When the (3 -1 1) surface of Co (space group Fm-3m) (unreconstructed, vicinal to (100)) is calculated with RPBE on rescaled PBEsol geometries (remark: not checked against measurements), the work function is 4.2 eV.

When the (597) surface of nickel silicide NiSi2 (fluorite structure, unreconstructed, terrace ending in a whole Si-Ni-Si layer, vicinal to (111), third lowest-energy edge termination in PBEsol at midway chemical potentials, whose least coordinated atom is Ni with 4 neighbours, with 1 fewer Si atom per period than the crystal and its terraces would have) is calculated with LDA on rescaled PBEsol geometries (remark: not checked against measurements), the work function is 4.7 eV.

We ran DFT-PBEsol on the (597) surface of cobalt silicide CoSi2 (fluorite structure, unreconstructed, terrace ending in a whole Si-Co-Si layer, vicinal to (111), lowest-energy edge termination in PBEsol at midway chemical potentials, whose least coordinated atom is Si with 5 neighbours, with 1 more Si atom per period than the crystal and its terraces would have) (remark: not checked against measurements) and found that its work function is 5.0 eV.

When a triangular rhodium adatom island (15 atoms) on the (111)-oriented surface of cubic Rh (space group Fm-3m) (unreconstructed, one layer high on the crystal's own sites, 6×6 cell, bounded by A steps (square microfacets)) is calculated with DFT-PBEsol, the work function is 4.8 eV.

We ran DFT (r2SCAN) on cleavage through a sheet of Pt on Ti sites in the (100) plane of TiN (space group Fm-3m) (2.79 Pt per nm² or 1 per 4 primitive cells of the plane, neutral cell, cut between atomic planes 2.12 Å apart, with Ti and N outermost on both sides, with Pt on the relaxed surface after cleaving) and found that its work function (of the face with Pt) is 3.6 eV.

When the (110) surface of orthorhombic hafnium silicide HfSi2 (space group Cmcm) (C49 structure, axes c < a < b, 17.7 Å slab, relaxed in the 1×1 cell, cut between atomic planes 0.70 Å apart, with Si outermost on both sides) is calculated with DFT (r2SCAN) (remark: r2SCAN probably overstates the clean faces' magnetism; may depend on the slab's thickness; the slab may have begun to change phase, so it may depend on the thickness), the work function (the lower of its 2 distinct values) is 4.3 eV and the work function (the higher of its 2 distinct values) is 5.2 eV.